Computed values

formula	space group	system	method	remark	result
ZrTiSn	P-62m	-	PBEsol+DMFT	-	maximum PM-phase persistent d-shell moment 0.179 Bohr magnetons; largest instantaneous d-shell magnetic moment 1.674 Bohr magnetons; quasiparticle mass enhancement 1.157
monoclinic Ge5Si7	Pm, No. 6	C_Ge (site 1 of 5), on 1 of 10 sublattice sites	r2SCANh	-	computed widest band gap in the vicinity of the Fermi level 0.816 eV; computed gap between the highest occupied and lowest unoccupied levels 0.816 eV
tetragonal YMn4Al8	I4/mmm, No. 139	-	r2SCAN	-	N(E) within ~0.4 eV of EF 0.586 states/eV per atom
tetragonal La3Cu	P4/mmm, No. 123	(110) slab, 12.8 Å thin film	PBEsol	-	vacuum work function 2.89 eV
rhombohedral Mg2HgZn2Se5	R3m, No. 160	(11-20) slab, 8.3 Å thin film	HSE03	doubtful: it includes the strain energy of another functional's geometry	surface energy 0.33 J/m^2
monoclinic In3Al3SeSTe4	Cm, No. 8	-	rev-vdW-DF2	-	In3Al3S2Te4–In3Al3Se2Te4 mixing energy (Cm endmembers as reference) 0.864 meV per atom
PtCu3Al	R3m	neutral Cu vacancy (next to 3 Al and 9 Cu), 35-atom cell, from the pure elements	r2SCAN	-	ΔEf 1.22 eV
D03 Cu3Al	-	Hg_Al, on 1 of 8 sublattice sites	r2SCAN	-	N(E) within ~0.4 eV of EF 0.261 states/eV per atom
TiAl3-type Pd3In	I4/mmm, No. 139	Au_Pd (site 1 of 2), on 1 of 24 sublattice sites	r2SCAN	-	ΔE_sub 0.08 eV
tetragonal InAl4PSb4	I-4, No. 82	(100) slab, 19.2 Å thin film	WC	-	computed direct band gap 0.757 eV
YPdAs	P63mc	(11-20) surface, 4.3 Å film	TASK	-	computed band gap 1.49 eV
rhombohedral Cs3Li3As2	R-3m, No. 166	V_Li⁰, supercell of 32 atoms	HSE06	-	total magnetic moment per cell 1 Bohr magnetons; maximum local spin moment 0.204 Bohr magnetons